Simulation summary

| Compound | Space group | System | Functional | Remark | Isotropic HFCC of magnesium-25 [MHz] | b(²⁵Mg) = (A∥ − a)/2 [MHz] |
|---|---|---|---|---|---|---|
| MgO (magnesium oxide) | Fm3̄m | Ga–Li complex (Ga_Mg–Li_Mg), charge +1, spin 1/2, about Cs symmetry, nucleus: Mg with 6 O at 2.00 to 2.22 Å, 2.22 Å from the atom with the most spin | PBEsol on HSE06 geometries | HSE06, which gave the structure, may spread the hole too far; the isotropic part lacks core polarization | 2.33 | -0.35 |
| cubic diamond (C) | - | Mg–vacancy pair (Mg_C–Va_C), charge -2, spin 1, about D3d symmetry, nucleus: Mg with 6 C at 2.06 to 2.07 Å, part of the defect, 2.06 Å from the atom with the most spin | HSE06 | the isotropic part lacks core polarization | 10.9 | -0.25 |
| 4H-CSi | - | Mg–O complex (Mg_Si–O_C), 4H polytype, charge -1, spin 1/2, on the hexagonal site of C and the quasi-cubic site of Si, about Cs symmetry, nucleus: Mg with 1 O at 2.05 Å and 3 C at 2.07 to 2.10 Å, part of the defect, 3.42 Å from the atom with the most spin | DD-PBE0 on HSE06 geometries | the isotropic part lacks core polarization | -0.84 | -0.09 |
| α-Al2O3 | R-3c | Mg on Al's site next to Mg on Al's site, charge -1, spin 1/2, about C1 symmetry, nucleus: Mg with 6 O at 1.91 to 2.29 Å, part of the defect, 2.29 Å from the atom with the most spin | PBEsol on HSE06 geometries | the isotropic part lacks core polarization | 1.23 | -0.30 |
| beta-N₄Si₃ | - | Al–Mg complex (Al_Si–Mg_Si), charge 0, spin 1/2, about C1 symmetry, nucleus: Mg with 4 N at 1.91 to 2.05 Å, part of the defect, 2.05 Å from the atom with the most spin | HSE06 | the isotropic part lacks core polarization | 2.79 | -0.23 |
| wurtzite ZnO | P63mc | Mg on Zn's site next to Sn on Zn's site, charge +1, spin 1/2, about Cs symmetry, nucleus: Mg with 4 O at 1.94 to 2.02 Å, part of the defect, 3.3 Å from the atom with the most spin | DD-PBE0 on HSE06 geometries | probably depends on the cell's size; the isotropic part lacks core polarization | -2.92 | -0.09 |
| monoclinic HfO₂ | P2₁/c | Mg–Li complex (Mg_Hf–Liᵢ), charge 0, spin 1/2, about C1 symmetry, nucleus: Mg with 6 O at 2.01 to 2.27 Å and 1 Li at 2.35 Å, part of the defect, 2.26 Å from the atom with the most spin | r²SCAN on HSE06 geometries | this charge is never the stable one; the isotropic part lacks core polarization | 1.60 | -0.16 |
| β-Ga2O3 | C2/m | Mg on Ga's site next to Zn on Ga's site, charge 0, spin 1, on the Ga site with 4 O at a mean 1.84 Å and the Ga site with 6 O at a mean 2.00 Å, about C1 symmetry, nucleus: Mg with 6 O at 2.01 to 2.13 Å, part of the defect, 2.07 Å from the atom with the most spin | r²SCAN on HSE06 geometries | the ground state is unsure; the isotropic part lacks core polarization | 1.10 | -0.10 |
| rutile (O₂Ti) | - | Mg–Mg complex (Mg_Ti–Mg_Ti), charge -1, spin 1/2, about C1 symmetry, nucleus: Mg with 6 O at 1.90 to 2.07 Å, part of the defect, 2.07 Å from the atom with the most spin | r²SCAN on HSE06 geometries | this charge is never the stable one; the isotropic part lacks core polarization | 1.66 | -0.22 |
| wurtzite GaN | P6₃mc | Cd–Mg complex (Cd_Ga–Mg_Ga), charge 0, spin 1, about Cs symmetry, nucleus: Mg with 4 N at 2.02 to 2.06 Å, part of the defect, 2.06 Å from the atom with the most spin | r²SCAN on HSE06 geometries | the isotropic part lacks core polarization | 2.04 | -0.24 |
| tetragonal SrTiO3 | I4/mcm | F on O's site next to Mg on Ti's site, charge 0, spin 1/2, on the O site with 4 Sr and 2 Ti at a mean 2.49 Å, about C1 symmetry, nucleus: Mg with 5 O at 1.99 to 2.04 Å and 1 F at 2.02 Å, part of the defect, 2.04 Å from the atom with the most spin | HSE06 | this charge is never the stable one; some of the distortion may be the host's own; the isotropic part lacks core polarization | 2.28 | -0.27 |
| InGaZnO₄ (indium gallium zinc oxide) | P2/m | Mg–W complex (Mg_Zn–W_In), Ga and Zn ordered in rows, charge +1, spin 1, on the In site with 6 O at a mean 2.19 Å, about C1 symmetry, nucleus: Mg with 5 O at 1.96 to 2.21 Å, part of the defect, 3.57 Å from the atom with the most spin | PBEsol on HSE06 geometries | sensitive to the k-mesh; the isotropic part lacks core polarization | -0.18 | -0.10 |